DFT results

binary-encounter-Bethe (BEB) theory on Hartree-Fock orbitals with an ωB97M-V threshold run on gaseous VCp2, name: bis(cyclopentadienyl)vanadium (remark: not checked against measurements; Hartree-Fock's electronic state may differ from DFT's) finished: electron-impact ionization rate coefficient (Maxwellian electrons, kT = 2 eV) = 1.9e-15 m³/s, electron-impact ionization rate coefficient (Maxwellian electrons, kT = 3 eV) = 1e-14 m³/s, electron-impact ionization rate coefficient (Maxwellian electrons, kT = 5 eV) = 4.7e-14 m³/s, electron-impact ionization rate coefficient (Maxwellian electrons, kT = 10 eV) = 2e-13 m³/s
binary-encounter-Bethe (BEB) theory on Hartree-Fock orbitals with an ωB97M-V threshold run on gaseous C5Me5H, name: pentamethylcyclopentadiene (remark: not checked against measurements) finished: electron-impact ionization rate coefficient (Maxwellian electrons, kT = 2 eV) = 1e-15 m³/s, electron-impact ionization rate coefficient (Maxwellian electrons, kT = 3 eV) = 5.9e-15 m³/s, electron-impact ionization rate coefficient (Maxwellian electrons, kT = 5 eV) = 3.3e-14 m³/s, electron-impact ionization rate coefficient (Maxwellian electrons, kT = 10 eV) = 1.7e-13 m³/s
binary-encounter-Bethe (BEB) theory on Hartree-Fock orbitals with an ωB97M-V threshold run on gaseous TeOF4, name: tetrafluorooxotellurium (remark: not checked against measurements) finished: electron-impact ionization rate coefficient (Maxwellian electrons, kT = 2 eV) = 3e-17 m³/s, electron-impact ionization rate coefficient (Maxwellian electrons, kT = 3 eV) = 3.9e-16 m³/s, electron-impact ionization rate coefficient (Maxwellian electrons, kT = 5 eV) = 4e-15 m³/s, electron-impact ionization rate coefficient (Maxwellian electrons, kT = 10 eV) = 3.1e-14 m³/s
binary-encounter-Bethe (BEB) theory on Hartree-Fock orbitals with an ωB97M-V threshold run on gaseous SiH2(iBu), name: dihydrido(isobutyl)silicon (remark: not checked against measurements) finished: electron-impact ionization rate coefficient (Maxwellian electrons, kT = 2 eV) = 5.3e-16 m³/s, electron-impact ionization rate coefficient (Maxwellian electrons, kT = 3 eV) = 3.5e-15 m³/s, electron-impact ionization rate coefficient (Maxwellian electrons, kT = 5 eV) = 2.1e-14 m³/s, electron-impact ionization rate coefficient (Maxwellian electrons, kT = 10 eV) = 1e-13 m³/s
binary-encounter-Bethe (BEB) theory on Hartree-Fock orbitals with an ωB97M-V threshold run on gaseous Se(tBu)Cl, name: (tert-butyl)chloroselenium (remark: not checked against measurements) finished: electron-impact ionization rate coefficient (Maxwellian electrons, kT = 2 eV) = 5.7e-16 m³/s, electron-impact ionization rate coefficient (Maxwellian electrons, kT = 3 eV) = 4e-15 m³/s, electron-impact ionization rate coefficient (Maxwellian electrons, kT = 5 eV) = 2.5e-14 m³/s, electron-impact ionization rate coefficient (Maxwellian electrons, kT = 10 eV) = 1.2e-13 m³/s
binary-encounter-Bethe (BEB) theory on Hartree-Fock orbitals with an ωB97M-V threshold run on gaseous MnCl3, name: manganese trichloride (remark: not checked against measurements; its ionization threshold is unsure; Hartree-Fock's electronic state may differ from DFT's) finished: electron-impact ionization rate coefficient (Maxwellian electrons, kT = 2 eV) = 1.4e-16 m³/s, electron-impact ionization rate coefficient (Maxwellian electrons, kT = 3 eV) = 1.6e-15 m³/s, electron-impact ionization rate coefficient (Maxwellian electrons, kT = 5 eV) = 1.3e-14 m³/s, electron-impact ionization rate coefficient (Maxwellian electrons, kT = 10 eV) = 7.5e-14 m³/s
binary-encounter-Bethe (BEB) theory on Hartree-Fock orbitals with an ωB97M-V threshold run on gaseous IrH(CO)3, name: tricarbonylhydridoiridium (remark: not checked against measurements; Hartree-Fock's electronic state may differ from DFT's) finished: electron-impact ionization rate coefficient (Maxwellian electrons, kT = 2 eV) = 4e-16 m³/s, electron-impact ionization rate coefficient (Maxwellian electrons, kT = 3 eV) = 2.8e-15 m³/s, electron-impact ionization rate coefficient (Maxwellian electrons, kT = 5 eV) = 1.7e-14 m³/s, electron-impact ionization rate coefficient (Maxwellian electrons, kT = 10 eV) = 8.6e-14 m³/s
binary-encounter-Bethe (BEB) theory on Hartree-Fock orbitals with an ωB97M-V threshold run on gaseous Li(O2CH), name: (formato)lithium (remark: not checked against measurements) finished: electron-impact ionization rate coefficient (Maxwellian electrons, kT = 2 eV) = 1e-16 m³/s, electron-impact ionization rate coefficient (Maxwellian electrons, kT = 3 eV) = 9.1e-16 m³/s, electron-impact ionization rate coefficient (Maxwellian electrons, kT = 5 eV) = 6.5e-15 m³/s, electron-impact ionization rate coefficient (Maxwellian electrons, kT = 10 eV) = 3.7e-14 m³/s
binary-encounter-Bethe (BEB) theory on Hartree-Fock orbitals with an ωB97M-V threshold run on gaseous Pd(O2CH), name: (formato)palladium (remark: not checked against measurements; Hartree-Fock's electronic state may differ from DFT's) finished: electron-impact ionization rate coefficient (Maxwellian electrons, kT = 2 eV) = 1.6e-16 m³/s, electron-impact ionization rate coefficient (Maxwellian electrons, kT = 3 eV) = 1.5e-15 m³/s, electron-impact ionization rate coefficient (Maxwellian electrons, kT = 5 eV) = 1.1e-14 m³/s, electron-impact ionization rate coefficient (Maxwellian electrons, kT = 10 eV) = 6e-14 m³/s
binary-encounter-Bethe (BEB) theory on Hartree-Fock orbitals with an ωB97M-V threshold run on gaseous SiMe3F, name: fluorotrimethylsilane (remark: not checked against measurements) finished: electron-impact ionization rate coefficient (Maxwellian electrons, kT = 2 eV) = 1.7e-16 m³/s, electron-impact ionization rate coefficient (Maxwellian electrons, kT = 3 eV) = 1.7e-15 m³/s, electron-impact ionization rate coefficient (Maxwellian electrons, kT = 5 eV) = 1.3e-14 m³/s, electron-impact ionization rate coefficient (Maxwellian electrons, kT = 10 eV) = 7.6e-14 m³/s
binary-encounter-Bethe (BEB) theory on Hartree-Fock orbitals with an ωB97M-V threshold run on gaseous SiCpMe, name: (cyclopentadienyl)(methyl)silicon (remark: not checked against measurements) finished: electron-impact ionization rate coefficient (Maxwellian electrons, kT = 2 eV) = 1.1e-15 m³/s, electron-impact ionization rate coefficient (Maxwellian electrons, kT = 3 eV) = 6.5e-15 m³/s, electron-impact ionization rate coefficient (Maxwellian electrons, kT = 5 eV) = 3.3e-14 m³/s, electron-impact ionization rate coefficient (Maxwellian electrons, kT = 10 eV) = 1.4e-13 m³/s
binary-encounter-Bethe (BEB) theory on Hartree-Fock orbitals with an ωB97M-V threshold run on gaseous SiEt4, name: tetraethylsilane (remark: not checked against measurements) finished: electron-impact ionization rate coefficient (Maxwellian electrons, kT = 2 eV) = 5.9e-16 m³/s, electron-impact ionization rate coefficient (Maxwellian electrons, kT = 3 eV) = 4.9e-15 m³/s, electron-impact ionization rate coefficient (Maxwellian electrons, kT = 5 eV) = 3.3e-14 m³/s, electron-impact ionization rate coefficient (Maxwellian electrons, kT = 10 eV) = 1.8e-13 m³/s
binary-encounter-Bethe (BEB) theory on Hartree-Fock orbitals with an ωB97M-V threshold run on gaseous Te(SiMe3), name: (trimethylsilyl)tellurium (remark: not checked against measurements) finished: electron-impact ionization rate coefficient (Maxwellian electrons, kT = 2 eV) = 9.3e-16 m³/s, electron-impact ionization rate coefficient (Maxwellian electrons, kT = 3 eV) = 5.9e-15 m³/s, electron-impact ionization rate coefficient (Maxwellian electrons, kT = 5 eV) = 3.1e-14 m³/s, electron-impact ionization rate coefficient (Maxwellian electrons, kT = 10 eV) = 1.4e-13 m³/s
binary-encounter-Bethe (BEB) theory on Hartree-Fock orbitals with an ωB97M-V threshold run on gaseous acac, name: the neutral radical of the acetylacetonato ligand (remark: not checked against measurements) finished: electron-impact ionization rate coefficient (Maxwellian electrons, kT = 2 eV) = 1.3e-16 m³/s, electron-impact ionization rate coefficient (Maxwellian electrons, kT = 3 eV) = 1.3e-15 m³/s, electron-impact ionization rate coefficient (Maxwellian electrons, kT = 5 eV) = 1.1e-14 m³/s, electron-impact ionization rate coefficient (Maxwellian electrons, kT = 10 eV) = 7e-14 m³/s
binary-encounter-Bethe (BEB) theory on Hartree-Fock orbitals with an ωB97M-V threshold run on gaseous GaCl(OH), name: chloro(hydroxo)gallium (remark: not checked against measurements) finished: electron-impact ionization rate coefficient (Maxwellian electrons, kT = 2 eV) = 1.8e-16 m³/s, electron-impact ionization rate coefficient (Maxwellian electrons, kT = 3 eV) = 1.5e-15 m³/s, electron-impact ionization rate coefficient (Maxwellian electrons, kT = 5 eV) = 9.9e-15 m³/s, electron-impact ionization rate coefficient (Maxwellian electrons, kT = 10 eV) = 5.2e-14 m³/s
binary-encounter-Bethe (BEB) theory on Hartree-Fock orbitals with an ωB97M-V threshold run on gaseous InF2(OH), name: difluoro(hydroxo)indium (remark: not checked against measurements) finished: electron-impact ionization rate coefficient (Maxwellian electrons, kT = 2 eV) = 3e-17 m³/s, electron-impact ionization rate coefficient (Maxwellian electrons, kT = 3 eV) = 4.1e-16 m³/s, electron-impact ionization rate coefficient (Maxwellian electrons, kT = 5 eV) = 4.1e-15 m³/s, electron-impact ionization rate coefficient (Maxwellian electrons, kT = 10 eV) = 3e-14 m³/s
binary-encounter-Bethe (BEB) theory on Hartree-Fock orbitals with an ωB97M-V threshold run on gaseous WHCl3, name: trichlorohydridotungsten (remark: not checked against measurements; Hartree-Fock's electronic state may differ from DFT's) finished: electron-impact ionization rate coefficient (Maxwellian electrons, kT = 2 eV) = 3.6e-16 m³/s, electron-impact ionization rate coefficient (Maxwellian electrons, kT = 3 eV) = 2.7e-15 m³/s, electron-impact ionization rate coefficient (Maxwellian electrons, kT = 5 eV) = 1.8e-14 m³/s, electron-impact ionization rate coefficient (Maxwellian electrons, kT = 10 eV) = 9.7e-14 m³/s
binary-encounter-Bethe (BEB) theory on Hartree-Fock orbitals with an ωB97M-V threshold run on gaseous CHF2CF2CHF2, name: 1,1,2,2,3,3-hexafluoropropane (remark: not checked against measurements; its ionization threshold is unsure) finished: electron-impact ionization rate coefficient (Maxwellian electrons, kT = 2 eV) = 2e-17 m³/s, electron-impact ionization rate coefficient (Maxwellian electrons, kT = 3 eV) = 3e-16 m³/s, electron-impact ionization rate coefficient (Maxwellian electrons, kT = 5 eV) = 3.7e-15 m³/s, electron-impact ionization rate coefficient (Maxwellian electrons, kT = 10 eV) = 3.4e-14 m³/s
binary-encounter-Bethe (BEB) theory on Hartree-Fock orbitals with an ωB97M-V threshold run on gaseous Fe(CO)3(CNMe), name: tricarbonyl(methyl isocyanide)iron (remark: not checked against measurements; Hartree-Fock's electronic state may differ from DFT's; a ground state's spin is unsure) finished: electron-impact ionization rate coefficient (Maxwellian electrons, kT = 2 eV) = 7.8e-16 m³/s, electron-impact ionization rate coefficient (Maxwellian electrons, kT = 3 eV) = 3.8e-15 m³/s, electron-impact ionization rate coefficient (Maxwellian electrons, kT = 5 eV) = 1.9e-14 m³/s, electron-impact ionization rate coefficient (Maxwellian electrons, kT = 10 eV) = 9.5e-14 m³/s
binary-encounter-Bethe (BEB) theory on Hartree-Fock orbitals with an ωB97M-V threshold run on gaseous SnBr2I, name: dibromoiodotin (remark: not checked against measurements) finished: electron-impact ionization rate coefficient (Maxwellian electrons, kT = 2 eV) = 6.3e-16 m³/s, electron-impact ionization rate coefficient (Maxwellian electrons, kT = 3 eV) = 5e-15 m³/s, electron-impact ionization rate coefficient (Maxwellian electrons, kT = 5 eV) = 3e-14 m³/s, electron-impact ionization rate coefficient (Maxwellian electrons, kT = 10 eV) = 1.4e-13 m³/s
binary-encounter-Bethe (BEB) theory on Hartree-Fock orbitals with an ωB97M-V threshold run on gaseous NbOCl3, name: trichlorooxoniobium (remark: not checked against measurements; Hartree-Fock's electronic state may differ from DFT's) finished: electron-impact ionization rate coefficient (Maxwellian electrons, kT = 2 eV) = 1.1e-16 m³/s, electron-impact ionization rate coefficient (Maxwellian electrons, kT = 3 eV) = 1.4e-15 m³/s, electron-impact ionization rate coefficient (Maxwellian electrons, kT = 5 eV) = 1.3e-14 m³/s, electron-impact ionization rate coefficient (Maxwellian electrons, kT = 10 eV) = 7.9e-14 m³/s
binary-encounter-Bethe (BEB) theory on Hartree-Fock orbitals with an ωB97M-V threshold run on gaseous SiHFCl2, name: dichlorofluorosilane (remark: not checked against measurements) finished: electron-impact ionization rate coefficient (Maxwellian electrons, kT = 2 eV) = 8.4e-17 m³/s, electron-impact ionization rate coefficient (Maxwellian electrons, kT = 3 eV) = 1e-15 m³/s, electron-impact ionization rate coefficient (Maxwellian electrons, kT = 5 eV) = 8.9e-15 m³/s, electron-impact ionization rate coefficient (Maxwellian electrons, kT = 10 eV) = 5.6e-14 m³/s
binary-encounter-Bethe (BEB) theory on Hartree-Fock orbitals with an ωB97M-V threshold run on gaseous RuF4, name: ruthenium tetrafluoride (remark: not checked against measurements; Hartree-Fock's electronic state may differ from DFT's) finished: electron-impact ionization rate coefficient (Maxwellian electrons, kT = 2 eV) = 2.3e-17 m³/s, electron-impact ionization rate coefficient (Maxwellian electrons, kT = 3 eV) = 3.3e-16 m³/s, electron-impact ionization rate coefficient (Maxwellian electrons, kT = 5 eV) = 3.6e-15 m³/s, electron-impact ionization rate coefficient (Maxwellian electrons, kT = 10 eV) = 2.9e-14 m³/s
binary-encounter-Bethe (BEB) theory on Hartree-Fock orbitals with an ωB97M-V threshold run on gaseous HfH, name: hafnium monohydride (remark: not checked against measurements; its ionization threshold is unsure; Hartree-Fock's electronic state may differ from DFT's) finished: electron-impact ionization rate coefficient (Maxwellian electrons, kT = 2 eV) = 1.6e-15 m³/s, electron-impact ionization rate coefficient (Maxwellian electrons, kT = 3 eV) = 7.1e-15 m³/s, electron-impact ionization rate coefficient (Maxwellian electrons, kT = 5 eV) = 2.7e-14 m³/s, electron-impact ionization rate coefficient (Maxwellian electrons, kT = 10 eV) = 8.5e-14 m³/s
binary-encounter-Bethe (BEB) theory on Hartree-Fock orbitals with an ωB97M-V threshold run on gaseous Co(CO)(NO)(PF3), name: carbonyl(nitrosyl)(trifluorophosphine)cobalt (remark: not checked against measurements; its ionization threshold is unsure; Hartree-Fock's electronic state may differ from DFT's; spin-contaminated) finished: electron-impact ionization rate coefficient (Maxwellian electrons, kT = 2 eV) = 2.3e-16 m³/s, electron-impact ionization rate coefficient (Maxwellian electrons, kT = 3 eV) = 1.5e-15 m³/s, electron-impact ionization rate coefficient (Maxwellian electrons, kT = 5 eV) = 9.6e-15 m³/s, electron-impact ionization rate coefficient (Maxwellian electrons, kT = 10 eV) = 5.8e-14 m³/s
binary-encounter-Bethe (BEB) theory on Hartree-Fock orbitals with an ωB97M-V threshold run on gaseous Mo(NMe2)3, name: tris(dimethylamido)molybdenum (remark: not checked against measurements; Hartree-Fock's electronic state may differ from DFT's) finished: electron-impact ionization rate coefficient (Maxwellian electrons, kT = 2 eV) = 1e-15 m³/s, electron-impact ionization rate coefficient (Maxwellian electrons, kT = 3 eV) = 6.7e-15 m³/s, electron-impact ionization rate coefficient (Maxwellian electrons, kT = 5 eV) = 3.9e-14 m³/s, electron-impact ionization rate coefficient (Maxwellian electrons, kT = 10 eV) = 1.9e-13 m³/s
binary-encounter-Bethe (BEB) theory on Hartree-Fock orbitals with an ωB97M-V threshold run on gaseous InMe(dmae), name: (2-dimethylaminoethoxo)(methyl)indium (remark: not checked against measurements) finished: electron-impact ionization rate coefficient (Maxwellian electrons, kT = 2 eV) = 1e-15 m³/s, electron-impact ionization rate coefficient (Maxwellian electrons, kT = 3 eV) = 5.5e-15 m³/s, electron-impact ionization rate coefficient (Maxwellian electrons, kT = 5 eV) = 2.9e-14 m³/s, electron-impact ionization rate coefficient (Maxwellian electrons, kT = 10 eV) = 1.4e-13 m³/s
binary-encounter-Bethe (BEB) theory on Hartree-Fock orbitals with an ωB97M-V threshold run on gaseous SnCl4(py), name: tetrachloro(pyridine)tin (remark: not checked against measurements) finished: electron-impact ionization rate coefficient (Maxwellian electrons, kT = 2 eV) = 4.1e-16 m³/s, electron-impact ionization rate coefficient (Maxwellian electrons, kT = 3 eV) = 4.1e-15 m³/s, electron-impact ionization rate coefficient (Maxwellian electrons, kT = 5 eV) = 3.1e-14 m³/s, electron-impact ionization rate coefficient (Maxwellian electrons, kT = 10 eV) = 1.7e-13 m³/s
binary-encounter-Bethe (BEB) theory on Hartree-Fock orbitals with an ωB97M-V threshold run on gaseous Te(SMe)2, name: bis(methanethiolato)tellurium (remark: not checked against measurements) finished: electron-impact ionization rate coefficient (Maxwellian electrons, kT = 2 eV) = 1e-15 m³/s, electron-impact ionization rate coefficient (Maxwellian electrons, kT = 3 eV) = 6.7e-15 m³/s, electron-impact ionization rate coefficient (Maxwellian electrons, kT = 5 eV) = 3.5e-14 m³/s, electron-impact ionization rate coefficient (Maxwellian electrons, kT = 10 eV) = 1.5e-13 m³/s
binary-encounter-Bethe (BEB) theory on Hartree-Fock orbitals with an ωB97M-V threshold run on gaseous ZrMe(OMe), name: methoxo(methyl)zirconium (remark: not checked against measurements; Hartree-Fock's electronic state may differ from DFT's; a ground state's spin is unsure) finished: electron-impact ionization rate coefficient (Maxwellian electrons, kT = 2 eV) = 1.7e-15 m³/s, electron-impact ionization rate coefficient (Maxwellian electrons, kT = 3 eV) = 7.2e-15 m³/s, electron-impact ionization rate coefficient (Maxwellian electrons, kT = 5 eV) = 2.9e-14 m³/s, electron-impact ionization rate coefficient (Maxwellian electrons, kT = 10 eV) = 1.1e-13 m³/s
binary-encounter-Bethe (BEB) theory on Hartree-Fock orbitals with an ωB97M-V threshold run on gaseous SiMe2Ph, name: dimethyl(phenyl)silicon (remark: not checked against measurements) finished: electron-impact ionization rate coefficient (Maxwellian electrons, kT = 2 eV) = 1.2e-15 m³/s, electron-impact ionization rate coefficient (Maxwellian electrons, kT = 3 eV) = 6.5e-15 m³/s, electron-impact ionization rate coefficient (Maxwellian electrons, kT = 5 eV) = 3.4e-14 m³/s, electron-impact ionization rate coefficient (Maxwellian electrons, kT = 10 eV) = 1.6e-13 m³/s
binary-encounter-Bethe (BEB) theory on Hartree-Fock orbitals with an ωB97M-V threshold run on gaseous HfCl4(PH3), name: tetrachloro(phosphine)hafnium (remark: not checked against measurements; Hartree-Fock's electronic state may differ from DFT's) finished: electron-impact ionization rate coefficient (Maxwellian electrons, kT = 2 eV) = 2.9e-16 m³/s, electron-impact ionization rate coefficient (Maxwellian electrons, kT = 3 eV) = 3.1e-15 m³/s, electron-impact ionization rate coefficient (Maxwellian electrons, kT = 5 eV) = 2.4e-14 m³/s, electron-impact ionization rate coefficient (Maxwellian electrons, kT = 10 eV) = 1.3e-13 m³/s